r²SCAN+rVV10 predicts that La2ZnAs4 [P-4m2] has a ρ_calc of 6.45 g/cm^3, an atomization energy per atom of 4.29 eV per atom and a total DOS at the Fermi energy of 0.263 per eV per atom.

r2SCAN gives Ac₂PtHg₄In₄ [P4/mmm] a volume of 26.9 Å3/atom.

r2SCAN gives CeTh₂O₆ [I4/mmm] a volume of 14.2 Å3/atom.

anisotropic Eliashberg theory in r²SCAN gives Zr₂Nb₂MoAl [Cmcm] an anisotropic Eliashberg Tc (r2SCAN) of 9.8 K.

r2SCAN predicts that K2InAlF8 [P1] has a magnetic moment of 0.00 μ_B/atom.

r²SCAN, quasi-harmonic to first order predicts that Mg2C [Fm-3m] has an αV/3 at 300 K (r2SCAN) of 13.9 ppm/°C, a r2SCAN average linear TEC in the range 300–1000 K of 16.0 ppm/°C and a mode-averaged Grüneisen parameter at 300 K calculated with the r²SCAN functional of 1.62.

PBEsol predicts that PbAc2Th2O6 [I4/mmm] has an E_form of -3.28 eV per atom.

PET-OMAD, anharmonic (SCPH) (on a structure that the potential relaxed and DFT didn't) predicts that SrBr₂ [Fm3̄m] (temperature: 300) has a MLIP-based SCPH lowest static phonon frequency of the superlattice at 300 K of 26 cm-1, a lowest cell-doubling ω_static (SCPH, 300 K, MLIP) of 32 cm-1, a static-limit frequency of the softest q = 0 optical phonon (if polar) at 300 K from SCPH with a machine-learned force field of 94 cm-1, a σ^A(300 K) from SCPH using an ML potential of 0.38, a vibrational free energy at 300 K from SCPH with a machine-learned potential of -68.6 meV per atom and a lowest temperature of dynamical stability from SCPH with an MLIP of 0.0 K.